Calculated properties

Calculations on interstitial Pd in alpha-As2Te3 (C2/m) with DD-RSH-CAM yield a distance from the Pd atom to its nearest neighbour, As (charge +1) of 2.47 Å and a distance from the Pd atom to its nearest neighbour, As (charge 0) of 2.46 Å.